DFT results

- low-density a-InGaZnO<sub>4</sub> (ρ = 4.75 g/cm³), Zn atom (bonded to 4 O; 3.93 Å from the defect) at an O vacancy holding two H (charge 0; as two H on metals; the missing O was bonded to 2 In, 1 Ga and 1 Zn; nearest metals Zn at 2.0 Å, Ga at 2.4 Å, In at 2.5 Å, In at 2.5 Å and Ga at 3.3 Å): HSE06 on r²SCAN geometries (remark: such values missed their lab check; a learned potential made the glass; the sign means little, as η is near 1) C_Q(⁶⁷Zn) -5.9 MHz